Task: estimate the r²SCAN+rVV10 result for tetragonal WGe2 (I4/mmm) (+2% biaxial strain in the (001) plane).
Answer: mean density of states in a window of roughly ±0.2 eV centred on EF 0.173 states/eV per atom, average band velocity magnitude at EF 4.421 10⁵ m/s, E(ε) − E(0) 15.81 meV/atom and average in-plane stress (σxx + σyy)/2 (tensile > 0) 8.204 GPa

Q: What does WC give for D03 Fe3Al (+2% biaxial strain in the (001) plane)?
A: The calculated bandgap is 0.00 eV.
In experiments on unstrained Fe3Al (Fm-3m), the band gap is 0 eV (metallic, no gap).

Task: estimate the r2SCAN result for rhombohedral ordered LiMg0.5Hg0.5F3 (R3) (+1% uniaxial strain along [0001]).
Answer: lattice constant a 5.217 Å, unit-cell parameter c 14.18 Å, volumetric mass density 5.260 g/cm^3, avg. NN distance rNN 1.963 Å, shortest Hg–X distance (X in the first shell) 2.230 Å and longest Hg–neighbour distance in the first coordination sphere 2.408 Å

Q: What does PBEsol give for NaGdSe2 (R-3m) (-2.4% biaxial strain in the (0001) plane, other dimensions held)?
A: The avg. NN distance rNN is 2.867 Å, the shortest Na–X distance (X in the first shell) is 2.950 Å and the longest Na–neighbour distance in the first coordination sphere is 2.950 Å.

Q: What does PBEsol give for rhombohedral ordered In0.4Sc0.2Al0.4N (R3m) (remark: doubtful)?
A: The static εr is 11.5.

Q: What does AM05 give for tetragonal SrBrCl (P4/nmm) (1 + 1 superlattice)?
A: The calculated bandgap is 4.29 eV.

Task: estimate the HISS result for hexagonal SrAlGa4 (P6/mmm) (on the lattice of SrMgGa4).
Answer: calculated bandgap 0.00 eV

Q: What does LDA give for BiSbOSe2 (Cmc21) (remark: doubtful: it includes the strain energy of another functional's geometry)?
A: The mixing energy relative to Bi2OSe2 and Sb2OSe2 in the Cmc21 structure is 14.71 meV/atom.

Q: What does r2SCAN give for YRhC2 (Amm2) (+2% uniaxial strain along [010], other dimensions held)?
A: The avg. NN distance rNN is 1.880 Å, the shortest Rh–X distance (X in the first shell) is 2.090 Å and the longest Rh–neighbour distance in the first coordination sphere is 2.150 Å.

Task: estimate the rSCAN result for tetragonal ordered NaIn0.5Al0.5Se2 (I-4) (remark: doubtful: it includes the strain energy of another functional's geometry).
Answer: formation energy from the elements -1.11 eV/atom

Task: estimate the PBEsol result for Li3PTeSe3 (Cm).
Answer: volume 23.7 Å³/atom

Task: estimate the r2SCAN result for trigonal PbGe4C (P3m1).
Answer: formation energy from the elements 0.52 eV/atom